DFT results

We ran SCAN+rVV10 on Zr3Co4Ge4 in No. 71 and found that its mean density of states in a window of roughly ±0.4 eV centred on EF is 0.660 states/eV per atom.
We ran hybrid DFT (HSE06) on Hf2Ge in No. 140 and found that its lowest optical phonon frequency at Γ (imaginary shown as negative) is 80.74 cm⁻¹.
When BaCaPH in P63mc is calculated with PET-OMat-S+D3(BJ) (machine-learned potential), the elastic tensor component C44 is 23.63 GPa, the ν (Hill average) is 0.296, the aggregate compressional wave velocity VP is 4.094 km s⁻¹, the transverse wave speed cT in a polycrystalline solid is 2.205 km s⁻¹ and the Debye temperature ΘD from the average sound velocity is 247.3 K.
When LaHf2Ga2 in No. 139 is calculated with LAK, the mean density of states in a window of roughly ±0.2 eV centred on EF is 0.956 states/eV per atom.
We ran DFT (PBEsol) on iron(II) oxide in No. 36 (in the CoO lattice) and found that its nearest-neighbor distance averaged over all atoms is 2.076 Å and its average distance from the Fe site to its 4 nearest neighbors is 2.163 Å.
We ran HSE06+D3 on LuHAt2 in No. 194 and found that its calculated lowest direct band-gap energy E_dir is 3.620 eV.
We ran PBEsol on HSE06 bands+SOC on Sr2AuAs in No. 166 and found that its electron mobility (directional average, 300 K) is 217.1 cm²/(V s), its basal-plane electron mobility at 300 K is 173.9 cm²/(V s) and its electron mobility along the c axis at 300 K is 303.7 cm²/(V s).
When OsAlO4 in No. 14 is calculated with CHGNet 0.3.0 (machine-learned potential), the bulk modulus B0 is 180 GPa.
When TiFeCoIn in F-43m is calculated with DFT (LDA), the mean density of states in a window of roughly ±0.2 eV centred on EF is 0.286 states/eV per atom, the avg. Fermi velocity vF is 2.305 10⁵ m/s, the Voigt–Reuss–Hill shear modulus is 96.90 GPa, the VRH Young's modulus is 251.5 GPa, the elastic tensor component C11 is 322.1 GPa and the elastic tensor component C12 is 149.7 GPa.
When LiClF2 in No. 194 is calculated with hybrid DFT (HSE06), the calculated lowest direct band-gap energy E_dir is 3.645 eV.
When TaCu2 in No. 139 is calculated with DFT (r2SCAN), the mean density of states in a window of roughly ±0.2 eV centred on EF is 0.770 states/eV per atom, the avg. Fermi velocity vF is 5.497 10⁵ m/s, the unscreened plasma energy averaged over polarisation directions is 7.198 eV, the in-plane Drude plasma frequency is 7.691 eV, the free-carrier plasma energy in the c direction is 6.095 eV and the ρ0λ averaged over transport directions is 5.830 10⁻¹⁶ Ω m².
When SnGe3Se4 in No. 6 is calculated with rVV10, the lowest optical phonon frequency at Γ (imaginary shown as negative) is 24.91 cm⁻¹.
We ran hybrid DFT (HSE06) on Ta3Nb4 in No. 139 (+1.5% (110) biaxial strain, out-of-plane dimension fixed) and found that its calculated electronic band gap is 0.00 eV.
When boron monosulfide in No. 164 is calculated with hybrid DFT (HSE06), the calculated lowest direct band-gap energy E_dir is 4.331 eV.
When VW2 in No. 139 ([001]–[110] shear strain: +3%) is calculated with MACE-MPA-0 (machine-learned potential), the strain energy is 3.623 meV per atom and the τ is 2.562 GPa.
We ran DFT (r2SCAN) on LaYGaZn in No. 216 (in the LaYGaAl lattice) and found that its electron-phonon resistivity at 300 K is 53.1 μΩ cm.
When GaAl6Sb4As3 in No. 160 is calculated with SevenNet-0 (machine-learned potential) (remark: without LO-TO splitting), the highest Γ-point phonon frequency is 321 cm⁻¹.
When AuNO3 in R3c (on the lattice of AgNO3) is calculated with hybrid DFT (HSE06) (remark: doubtful: a control may not isolate what it is meant to, or may not be quite as described), the calculated lowest direct band-gap energy E_dir is 2.151 eV.
We ran MACE-MPA-0+D3(BJ) (machine-learned potential) on trigonal Se in P3121 (+1.6% biaxial strain in the (11-20) plane, other dimensions held) and found that its strain energy is 2.516 meV per atom and its average in-plane normal stress (+ tensile, − compressive) is 0.849 GPa.
We ran DFT (r2SCAN) on D03-ordered triiron aluminide and found that its lowest optical phonon frequency at Γ (imaginary shown as negative) is 180.4 cm⁻¹.
We ran rev-vdW-DF2 on B5N2SbPAs in No. 8 and found that its calculated electronic band gap is 0.00 eV.
We ran rVV10 on Ge3S5Se in No. 8 and found that its formation energy per atom is -0.25 eV per atom.
When Ga3AlNSb3 in No. 25 is calculated with DFT (r2SCAN), the mass per unit volume is 5.389 g/cm^3, the nearest-neighbor distance averaged over all atoms is 2.450 Å, the unit-cell parameter a is 4.073 Å, the unit cell dimension b is 4.076 Å, the unit-cell parameter c is 11.43 Å and the average distance from the Sb site to its 4 nearest neighbors is 2.603 Å.
We ran rev-vdW-DF2 on Y3TiN4 in No. 65 (remark: doubtful: it includes the strain energy of another functional's geometry) and found that its formation energy per atom is -1.84 eV per atom.
When Ba4PBiO in No. 107 is calculated with PBEsol+D3(BJ), the calculated electronic band gap is 0.50 eV.
We ran DFT (PBEsol) on Ag2MgGeS2Te2 in No. 42 and found that its V/N is 26.0 Å^3/atom.
When Cu5In in C2/m (+3% biaxial strain in the (001) plane) is calculated with DFT (r2SCAN), the d_max from Cu to its first coordination shell is 3.056 Å and the strain component in the direction normal to (001) is -2.596 %.
We ran PBEsol+DMFT on NiCuSb2 in No. 164 (under biaxial strain of +1% in the (11-20) plane) and found that its maximum PM-phase persistent d-shell moment is 0.052 Bohr magnetons, its largest instantaneous d-electron local moment is 0.960 Bohr magnetons and its quasiparticle mass enhancement is 1.097.
When TaRh in P4/mmm is calculated with BEEF-vdW, the mean density of states in a window of roughly ±0.4 eV centred on EF is 0.821 states/eV per atom.
When NS2O in No. 2 is calculated with PBEsol+D3, the calculated electronic band gap is 1.95 eV.
We ran hybrid DFT (HSE06) on SnTiGe2Te2 in No. 99 and found that its elastic tensor component C33 is 86.85 GPa, its elastic tensor component C44 is 10.00 GPa, its ν (Hill average) is 0.357, its aggregate compressional wave velocity VP is 3.769 km s⁻¹, its transverse wave speed cT in a polycrystalline solid is 1.775 km s⁻¹ and its Debye temperature ΘD from the average sound velocity is 211.6 K.
When Cu2Si in No. 189 is calculated with hybrid DFT (HSE06), the mean density of states in a window of roughly ±0.2 eV centred on EF is 0.177 states/eV per atom.